## bare RuAl(110), surface Ru atom (bonded to 6 Al and 4 Ru, and to Al of the adsorbate; level with the adsorbate-free surface's top heavy atom) beside reacted AlMe2(OiPr) (split into C4H10AlO (on Al and Ru) and CH3 (on Ru)), coverage 1.00 per nm²
PBEsol ΔSCF on r²SCAN+rVV10 geometries results
remark: its lab check passed, but had no case like this; other products may be lower
Ru 3d5/2 relative binding energy (substrate line set to zero): -0.12 eV